Computed values

MoSi₂ in I4/mmm, stoichiometric composition / RPBE + transition-state theory with r2SCAN vibrations (remark: the same calculation in r2SCAN missed its lab check on diffusion in compounds; a lower path may exist; may not be converged with the cell's size) / Ea of Mo net-transport diffusivity (not tracer) at 300 °C, ∥ c 8.09 eV / lg D of Mo parallel to c at 100 °C, mass-transport diffusivity rather than tracer diffusivity, D in cm² s⁻¹ -106.6 / lg D of Mo parallel to c at 300 °C, mass-transport diffusivity rather than tracer diffusivity, D in cm² s⁻¹ -68.5 / lg D of Mo parallel to c at 400 °C, mass-transport diffusivity rather than tracer diffusivity, D in cm² s⁻¹ -58.0